First-principles data

ωB97M-V//r2SCAN+rVV10 with a CCSD(T) cluster correction gives the etch step (*Si)Si(OH)3 + H2O2(g) → *Si(OH) + Si(OH)4(g) (H2O2 breaking the last Si-Si back bond; once the site has reacted with 2 H2O) on Si(100)-(2×1):H with one H on each dimer atom (1.18 nm² cell) (remark: not checked against measurements) an adsorption energy before reaction (negative if bound) of -0.46 eV, a reaction energy (from the separated reactants to the separated products) of -5.21 eV, a reaction energy (from the separated reactants to the adsorbed products, before desorption) of -5.89 eV and a desorption energy of the gaseous product of 0.68 eV. r2SCAN+rVV10 gives the reaction PH3(g) + H* → PH2* + H2(g) (exchange with a surface group; the two bonds swap partners) at a surface Si atom on Si(001)-(2×1):H with a single Ge atom directly beneath the reaction site (2.36 nm² cell) (remark: not checked against measurements) an adsorption energy before reaction (negative if bound) of -0.20 eV, a reaction energy (from the separated reactants to the separated products) of -0.28 eV, a reaction energy (from the separated reactants to the adsorbed products, before desorption) of -0.30 eV and a desorption energy of the gaseous product of 0.03 eV. ωB97M-V//r2SCAN+rVV10 with a CCSD(T) cluster correction gives the reaction O-Si(nPr)(OMe)2* + H2O → O-Si(nPr)(OH)(OMe)* + MeOH (co-reactant's ligand exchange; following O-H* + Si(nPr)(OMe)3 → O-Si(nPr)(OMe)2* + MeOH; the grafted Si is bonded to one O of the surface) on α-cristobalite SiO2(101) with 4.9 single silanols per nm² (1.63 nm² cell) (remark: not checked against measurements) an adsorption energy before reaction (negative if bound) of -0.66 eV, a reaction energy (from the separated reactants to the separated products) of 0.19 eV, a reaction energy (from the separated reactants to the adsorbed products, before desorption) of -0.39 eV and a desorption energy of the gaseous product of 0.58 eV. rev-vdW-DF2//r2SCAN+rVV10 predicts that the etch step (*N)3Si(NH2) + HF(g) → (*N)2SiF(NH2) + *NH (HF breaking the Si-N back bond) on amorphous Si₃N₄ surface terminated with 4.3 NH₂ and 4.3 NH per nm² (at the Si that starts bonded to N at 1.72, N at 1.75, N at 1.77 and N at 1.77 Å, whose 1.77 Å bond breaks, 1.16 nm² cell) (remark: not checked against measurements; one patch of a glass that a learned potential made; one site of one small amorphous model; the surface is metastable, as it has a lower form) has an adsorption energy before reaction (negative if bound) of -0.97 eV.